{"formula": "TaPt6Sn", "sg": "P4/mmm, tetragonal", "xc": "DFT-PBEsol", "formation enthalpy [eV per atom]": -0.55}
{"formula": "Mg6S2SeTe3", "sg": "P3m1, trigonal", "xc": "OFR2", "remark": "doubtful: it includes the strain energy of another functional's geometry", "formation enthalpy [eV per atom]": -1.13}
{"formula": "MoRu8", "sg": "I4/mmm, tetragonal", "xc": "BEEF-vdW", "formation enthalpy [eV per atom]": 0.09}
{"formula": "AuCuNiSn", "sg": "Ama2, orthorhombic", "xc": "DFT-PBEsol", "formation enthalpy [eV per atom]": -0.09}
{"formula": "NbWSi3C5", "sg": "P3m1", "xc": "SevenNet-l3i5 (machine-learned potential)", "formation enthalpy [eV per atom]": 0.02}
{"formula": "indium niobate", "sg": "C2/c, monoclinic", "xc": "DFT (LDA)", "remark": "doubtful: it includes the strain energy of another functional's geometry", "formation enthalpy [eV per atom]": -2.59}
{"formula": "Li3AuI4", "sg": "Amm2", "xc": "DFT-HSE06", "formation enthalpy [eV per atom]": -1.09}
{"formula": "Ag2CuAl", "sg": "P4/mmm, tetragonal", "xc": "DFT-PBEsol", "formation enthalpy [eV per atom]": -0.07}
{"formula": "NaZn2AlSe4", "sg": "I-42m, tetragonal", "xc": "DFT-r2SCAN", "formation enthalpy [eV per atom]": -0.99}
{"formula": "Li2ZnSiTe4", "sg": "I-4, tetragonal", "xc": "DFT-r2SCAN", "formation enthalpy [eV per atom]": -0.64}
{"formula": "Al5PAs3Sb", "sg": "C2, monoclinic", "case": "C2 order with 50% unlike pairs", "xc": "MACE-MPA-0 (machine-learned potential)", "formation enthalpy [eV per atom]": -0.42}
{"formula": "Zr6C", "sg": "P-31m, trigonal", "xc": "MS-PBEl", "formation enthalpy [eV per atom]": -0.24}
{"formula": "Lu4SeS3", "sg": "Cmmm, orthorhombic", "xc": "PET-OMAD-S (machine-learned potential)", "formation enthalpy [eV per atom]": -1.73}
{"formula": "cubic lead hafnate", "sg": "Pm-3m, cubic", "xc": "RPA@r2SCAN", "formation enthalpy [eV per atom]": -2.73}
{"formula": "Cu4Mg2SiGeS8", "sg": "Amm2", "xc": "DFT-PBEsol", "formation enthalpy [eV per atom]": -0.69}
{"formula": "NbW4Co5", "sg": "P4/mmm", "xc": "DFT (LDA)", "formation enthalpy [eV per atom]": 0.13}